* Ca₂CrRuO₆ (P2₁/c): r²SCAN+U principal component of the electric field gradient at the calcium site -2.07 ×10²¹ V/m², Ca quadrupolar asymmetry parameter ηQ 0.42, Ca NQCC (absolute value) 2.04 MHz, highest NQR transition frequency for Ca 0.430 MHz, principal component of the electric field gradient at the chromium site -0.49 ×10²¹ V/m², Cr quadrupolar asymmetry parameter ηQ 0.74
* Ba2Sr2As2O (I4/mmm): r²SCAN + SOC spin splitting of the valence band 0.00 meV, k-linear spin-splitting coefficient of the valence band 0.00 eV Å, spin splitting of the conduction band 0.00 meV, CB spin-splitting coefficient α 0.00 eV Å
* Cs₂LiScBr₆ (R3̄m): r²SCAN+rVV10 principal component of the electric field gradient at the scandium site -0.127 ×10²¹ V/m², Sc quadrupolar asymmetry parameter ηQ 0.00, Sc NQCC (absolute value) 0.676 MHz, highest NQR transition frequency for Sc 0.145 MHz
* Pd5CuGa6 (Cmmm): r²SCAN Ga 4p PDOS per atom integrated over occupied states 2.2, centre of gravity of the occupied Ga 4p states with respect to the Fermi energy -4.35 eV